With RPBE//rev-vdW-DF2, we obtain for CH3CHOH(ads) on Ru(0001) at a preadsorbed 1,5-COD coverage of 1.3 nm⁻² (1.59 nm² cell, cod: 1,5-cyclooctadiene) (remark: the same calculation in rev-vdW-DF2 missed its lab check on clean surfaces; the clean surface's cell may differ in width) a weakening of adsorption relative to the clean surface (positive if weaker) of 0.25 eV.